DFT results

Within DFT (r2SCAN), cubic ZrRuRhGa (space group F-43m) is found to have a C_abs/V of a small sphere in water (400–700 nm) of 9.2 μm²/μm³ and a C_abs/V of a small sphere in water (700–1350 nm) of 3.4 μm²/μm³.
Mg3Pd2In2 (space group R-3m) was studied in DFT (r2SCAN), where its C_abs/V of a small sphere in water (400–700 nm) equals 17 μm²/μm³ and its C_abs/V of a small sphere in water (700–1350 nm) equals 3.8 μm²/μm³.
Within DFT (r2SCAN), HfZrIn (space group I4mm) is found to have a C_abs/V of a small sphere in water (400–700 nm) of 12 μm²/μm³ and a C_abs/V of a small sphere in water (700–1350 nm) of 4.4 μm²/μm³.
Within DFT (r2SCAN), orthorhombic BaMgAg (space group Pnma) is found to have a C_abs/V of a small sphere in water (400–700 nm) of 32 μm²/μm³ and a C_abs/V of a small sphere in water (700–1350 nm) of 5.9 μm²/μm³.
Within r²SCAN+rVV10, orthorhombic BaZnBi3 (space group Pmn2_1) is found to have a C_abs/V of a small sphere in water (400–700 nm) of 17 μm²/μm³ and a C_abs/V of a small sphere in water (700–1350 nm) of 5.1 μm²/μm³.
Within r²SCAN+rVV10, monoclinic C8H4Cl2S8 (space group C2/m) is found to have a C_abs/V of a small sphere in water (400–700 nm) of 2.6 μm²/μm³ and a C_abs/V of a small sphere in water (700–1350 nm) of 9.2 μm²/μm³.
HfRh2Pd (space group P4/mmm) was studied in DFT (r2SCAN), where its C_abs/V of a small sphere in water (400–700 nm) equals 9.3 μm²/μm³ and its C_abs/V of a small sphere in water (700–1350 nm) equals 5.6 μm²/μm³.
tetragonal CrCoPt2 (space group P4/mmm) was studied in DFT (r2SCAN), where its C_abs/V of a small sphere in water (400–700 nm) equals 9.8 μm²/μm³ and its C_abs/V of a small sphere in water (700–1350 nm) equals 3.0 μm²/μm³.